Calculations on anatase TiO$_{2}$ co-doped with 1 In and 1 P on Ti sites per 16 formula units (lowest-energy ordering sampled, stress-free Pm structure) with r2SCAN+rVV10 (remark: not checked against measurements) yield a share of O in the valence band edge of 0.96 and a share of Ti in the conduction band edge of 0.97.